{"formula": "tetragonal Nb2TiGe2", "sg": "P4/mbm", "case": "neutral Ti monovacancy (VTi), 30-atom cell, from the pure elements", "xc": "MACE-MPA-0 (machine-learned potential)", "E_f [eV]": 2.72}
{"formula": "orthorhombic TiHfSi2O8", "sg": "Immm", "case": "neutral Si-on-Ti antisite (SiTi), 48-atom cell, from the pure elements", "xc": "HSE06", "remark": "doubtful: it includes the strain energy of another functional's geometry", "E_f [eV]": 2.13}
{"formula": "Sc2AgAl2", "sg": "P4/mbm", "case": "neutral Ag vacancy, 30-atom cell, from the pure elements", "xc": "PET-OMat-S (machine-learned potential)", "E_f [eV]": 1.76}
{"formula": "monoclinic OsRuSe4", "sg": "P2/m", "case": "neutral Ru monovacancy (VRu), 24-atom cell, from the pure elements", "xc": "PET-OMat-S (machine-learned potential)", "E_f [eV]": 1.58}
{"formula": "Al2PAs", "sg": "C2", "case": "neutral P vacancy (site 1 of 3), 36-atom cell, from the pure elements", "xc": "PBEsol", "remark": "doubtful", "E_f [eV]": 4.04}
{"formula": "trigonal W3Hf3C4Si2", "sg": "P3m1", "case": "neutral W-on-Hf antisite (WHf) (site 2 of 3), 48-atom cell, from the pure elements", "xc": "HSE06", "remark": "doubtful: it includes the strain energy of another functional's geometry", "E_f [eV]": 1.61}
{"formula": "Hf6N2O", "sg": "P-31m", "case": "neutral Hf vacancy, 27-atom cell, from the pure elements", "xc": "HSE06", "remark": "doubtful: it includes the strain energy of another functional's geometry", "E_f [eV]": 3.57}
{"formula": "trigonal Rh2LaP2", "sg": "P3221", "case": "neutral La-on-Rh antisite (LaRh) (site 2 of 2), 30-atom cell, from the pure elements", "xc": "MACE-MPA-0 (machine-learned potential)", "E_f [eV]": 2.21}
{"formula": "hexagonal GaPtZr", "sg": "P63/mmc", "case": "neutral Zr-on-Pt antisite (ZrPt), 36-atom cell, from the pure elements", "xc": "HSE06", "remark": "doubtful: it includes the strain energy of another functional's geometry", "E_f [eV]": 2.52}
{"formula": "WPt9In2", "sg": "P4/mmm", "case": "neutral Pt vacancy (site 2 of 4), 24-atom cell, from the pure elements", "xc": "r2SCAN+SOC", "remark": "doubtful: it includes the strain energy of another functional's geometry", "E_f [eV]": 0.70}
{"formula": "trigonal Sn3ZrS7Se", "sg": "P3m1", "case": "neutral Sn monovacancy (VSn) (site 2 of 3), 36-atom cell, from the pure elements", "xc": "PET-MAD-S 1.6+D3(BJ) (machine-learned potential)", "E_f [eV]": 6.24}
{"formula": "monoclinic Bi2Y6Sb3Te", "sg": "C2/m", "case": "neutral interstitial Sb (Sb_i), 36-atom cell, from the pure elements", "xc": "HSE06", "remark": "doubtful: it includes the strain energy of another functional's geometry", "E_f [eV]": 3.38}